Calculated properties

AM05 run on AgScCs2Cl6 (Fm-3m, #225), neutral vacant Cs site (VCs), 30-atom supercell finished: total magnetic moment per cell = 1 μ_B, maximum local spin moment = 0.124 μ_B
PBEsol run on ordered Ta0.25Nb0.75N (Imm2, #44), neutral vacant Nb site (VNb) (site 1 of 2), 32 atoms per supercell, pure elements as reference finished: energy of formation = 2.4 eV
r2SCAN run on ordered Cd0.5Zn0.5Te (P3m1, #156), (11-20)-oriented surface, 6.6 Å thick film finished: average nearest-neighbor distance = 2.653 Å, slab thickness between the outermost nuclei = 4.984 Å, minimum atomic pair distance r_min = 2.578 Å
PBE run on Al2Ga3BP6 (Cm, #8) finished: formation energy from the elements = -0.4 eV atom⁻¹
PBE run on AlVLi2O4 (P2/m, #10), neutral vacant vanadium site (Va_V), 32-atom supercell finished: total magnetic moment per cell = 3 μ_B, maximum local spin moment = 1.197 μ_B
r2SCAN run on GaIn2SbAs2 (P3m1, #156), Ga-site Ge (GeGa) (next to 3 As and 1 Sb), 1-in-6 replacement finished: length of lattice vector a = 4.344 Å, c-axis length = 21.22 Å, mean distance between the dopant and its 4 nearest neighbours = 2.665 Å, relative variation of the volume per atom = 0.701 %
r2SCAN run on CaCuP (P63/mmc) finished: DOS within ~0.2 eV of E_F = 0.106 states/eV per atom
PBE run on ordered In0.5Al0.5P0.5Sb0.5 (P3m1, #156), (11-20)-oriented surface, 6.4 Å thick film finished: electron affinity (EA) = 4.6 eV
LDA run on Al3Co (R-3m, #166), (11-20)-oriented surface, 5.6 Å thick film finished: DOS within ~0.2 eV of E_F = 0.730 states/eV per atom, spin polarization around the Fermi energy = -24.11 %, maximum local spin moment = 0.846 μ_B
r2SCAN run on ordered Zr0.5Ti0.5Si2 (Amm2, #38), (010)-oriented surface, 9.0 Å thick film finished: vacuum work function = 4.4 eV
PBEsol run on Cd2HfTiO6 (R3) finished: hole effective mass (harmonic mean over directions) = 1.901 mₑ, G_H = 75.12 GPa, Young's modulus (Voigt–Reuss–Hill average) = 197.7 GPa, max. Γ phonon freq. (computed cell) = 769.0 cm-1, ΔH_mix relative to CdHfO3 (R3c) and CdTiO3 (R3c) = 9.495 meV per atom, Poisson's ratio from the Hill-averaged bulk and shear moduli = 0.316
AM05 run on TiSnS4 (I-4), neutral Ti-on-Sn antisite, 30-atom cell, from the pure elements (remark: doubtful: it includes the strain energy of another functional's geometry) finished: energy of formation = -2.2 eV
PBE+D3(BJ) run on PtSnS2Se2 (P2/m, #10) finished: volume = 22 Å³ per atom
r2SCAN run on ordered W0.5Mo0.5 (Imma, #74) finished: DOS within ~0.2 eV of E_F = 0.474 states/eV per atom, mean magnitude of the group velocity on the Fermi surface = 7.806 10⁵ m/s
PET-OMat-S+D3(BJ) (machine-learned potential) run on HfZrO4 (P21/c) finished: volume = 13 Å³ per atom
LDA run on Li3PSeS3 (Cm) finished: length of lattice vector a = 7.855 Å, unit cell dimension b = 7.850 Å, c-axis length = 6.265 Å